DFT results

Pb2ZrTiO6 (space group Amm2) | SevenNet-l3i5 (machine-learned potential) | atomic volume: 14.5 Å³ per atom
TaVIr2 (space group P4/mmm) | PET-OMat-S (machine-learned potential) | bulk modulus B0: 261 GPa
Pb2ZrGeN4 (space group Cm) | DFT (PBEsol) | theoretical bandgap: 1.73 eV
ZrVS4 (space group P-6m2) | vdW-DF (remark: doubtful) | net magnetization: 0.16 Bohr magnetons per atom
InGaPAs (space group R3m) | PBE+D3(BJ) | atomic volume: 24.5 Å³ per atom
TiCoAl2 (space group Fm-3m) | PET-OMat-S (machine-learned potential) | wavenumber of the lowest-lying optical phonon at the Brillouin zone centre (negative if imaginary): 116.8 cm-1
La2Co2AlAs (space group P4mm) | DFT (PBE) | atomic volume: 21.1 Å³ per atom
cubic spinel CuRh2O4, ε_biax = +0.5% in the (001) plane | DFT (PBEsol) | net magnetization: 0.11 Bohr magnetons per atom
Ga4PAs3 (space group R3m), uniaxial strain ε = -3% along [0001] | DFT (PBE) | atomic volume: 22.6 Å³ per atom
Hf2CrN3 (space group C2/m), Immm order | MACE-MPA-0 (machine-learned potential) | atomic volume: 10.8 Å³ per atom
Bi2FeAlO6 (space group I4/m) | DFT-LDA | unit cell dimension a: 5.239 Å | cell parameter along the c axis: 7.605 Å | density: 9.496 g/cm^3 | mean NN distance: 1.993 Å
Cd2Zn4S3Te3 (space group Cm), ε_biax = +3% in the (001) plane | r²SCAN+D3(BJ)-ATM | me*: 0.13 mₑ
Cd4Hg2SSe5 (space group P3m1), uniaxial strain ε = -1% along [0001] | Stillinger-Weber (force field) | energy difference ΔE with respect to the unstrained lattice: 0.670 meV/atom | uniaxial stress σ (positive in tension): -0.796 GPa
CaCdZnTe3 (space group P3m1) | DFT (PBE) | me*: 0.10 mₑ
CrWSb2 (space group P-3m1) | PW91 | D(EF): 0.650 states/eV per atom | average band velocity magnitude at EF: 2.558 10⁵ m/s | spin polarisation of the electronic states near the Fermi level: 64.39 % | largest single-site spin moment (m_max): 3.511 Bohr magnetons
NiCuZn2 (space group Pmmm) | vdW-DF-cx | atomic volume: 12.0 Å³ per atom